Simulation summary

We ran PBEsol on tetragonal Cd2 Cu1 Ga1 Te4 in No. 82 (element: Cd) (remark: with PBEsol standing in) and found that its mean ¹¹³Cd magnetic shielding constant is 3039 ppm.